Calculated properties

At the LDA level, Cu$_{3}$Sn(0001) surface [P6$_{3}$/mmc, #194] (6.4 Å film) shows a density of states within about 0.2 eV of the Fermi level of 0.402 states/eV per atom.
According to LDA, Hf5TiN6 [P4/mmm] has a density of states within about 0.4 eV of the Fermi level of 0.323 states/eV per atom.
According to SevenNet-l3i5+D3(BJ) (machine-learned potential), the neutral O vacancy (next to 2 Al) in AlNbO$_{6}$Pb$_{2}$ [P4/mmm, #123] (30-atom cell, from the pure elements) has a formation energy of 4.31 eV.
According to LDA, BeS$_{3}$Zn$_{2}$(11$\bar{2}$0) surface [P3m1, #156] (3.7 Å film) has a calculated band gap of 3.29 eV.
According to r2SCAN, In2AsBi [P4mm] has a density of states within about 0.2 eV of the Fermi level of 0.220 states/eV per atom and a mean Fermi velocity of 5.383 10⁵ m/s.
At the PBEsol level, orthorhombic palladium monosilicide(001) surface (15.2 Å film) shows a density of states within about 0.2 eV of the Fermi level of 0.373 states/eV per atom.
At the LDA level, a substitutional Cl impurity at the Se site in SeTeZr [P$\bar{3}$m1, #164] (1 in 8) (remark: doubtful: it includes the strain energy of another functional's geometry) shows a substitution energy of -0.71 eV.
According to PET-OMat-S (machine-learned potential), Ni$_{2}$Sc$_{2}$Sn(100) surface [P4/mbm, #127] (10.5 Å film) has a surface energy of 1.32 J/m².
According to WC, the (11-20) surface of MgHg2S3 [P3m1] (8.2 Å film) has an ionization energy of 5.90 eV.
According to PBEsol, a neutral In vacancy (site 4 of 5) in In5PAs3Sb [Cm] (30-atom cell, from the pure elements) (remark: doubtful) has a formation energy of 2.71 eV.
According to PBE, the neutral Sc vacancy (site 2 of 2) in InN$_{4}$Sc$_{3}$ [I4/mmm, #139] (32-atom cell, from the pure elements) (remark: doubtful: it includes the strain energy of another functional's geometry) has a formation energy of 8.92 eV.
According to PBE, a substitutional S impurity at the Cl site (next to 1 Mg and 2 Zn) in a sheet of Cl$_{6}$Mg$_{2}$Zn (1 in 18) has a calculated widest gap near the Fermi level of 3.538 eV and a calculated gap between filled and empty levels of 0.640 eV.